Simulation summary

Compound  Symmetry  Theory  Formation energy from the elements [eV atom⁻¹]
C1 Nb1 Si1 Ta1  R3m  DFT (PBEsol)  -0.47